First-principles data

According to optB88-vdW, a neutral Sb-on-Bi antisite in BaZnBiSb (C2/m) (32-atom cell) has an electronic density of states near the Fermi level (within about 0.4 eV) of 0.242 states/eV per atom.

At the optPBE-vdW level, Sb substituting for S in AgCu2TiS4 (I-42m) (1 in 16) shows an electronic density of states near the Fermi level (within about 0.4 eV) of 0.572 states/eV per atom.

According to SOGGA11, Al substituting for Ni (site 2 of 5) in Mn2CoPtNi8 (P2/m) (6.25% Al) has an electronic density of states near the Fermi level (within about 0.4 eV) of 1.456 states/eV per atom, a DOS spin polarization near EF of -4.28 %, a total spin magnetic moment of the cell of 21.3 μ_B and a max. atomic spin moment ms of 2.947 μ_B.

According to r2SCAN, the neutral Ti vacancy (V_{Ti}) in Ti3Zn2N (P4_132, cubic) (24-atom cell) has an electronic density of states near the Fermi level (within about 0.4 eV) of 0.802 states/eV per atom.

At the r2SCAN level, a Zn atom occupying a Ni lattice site (Zn_{Ni}) (next to 4 Fe, 6 Ni and 2 Pd) in Fe2Pt2PdNi3 (P4mm, tetragonal) (1 in 12) shows an electronic density of states near the Fermi level (within about 0.4 eV) of 0.659 states/eV per atom, a DOS spin polarization near EF of -53.21 %, a total spin magnetic moment of the cell of 38.71 μ_B and a max. atomic spin moment ms of 3.457 μ_B.

At the PBEsol level, Sc4Pt3Ge (Pmm2, orthorhombic) shows an electronic density of states near the Fermi level (within about 0.4 eV) of 0.672 states/eV per atom.

At the HSE06 level, a neutral Y-on-Sc antisite (next to 12 Sc) in YSc4 (I4/mmm) (25-atom cell) shows an electronic density of states near the Fermi level (within about 0.4 eV) of 1.430 states/eV per atom.

According to r²SCAN+SOC, a neutral Zr vacancy (14-fold site) in Zr2Ga (P63/mmc) (36-atom cell) has an electronic density of states near the Fermi level (within about 0.4 eV) of 0.824 states/eV per atom.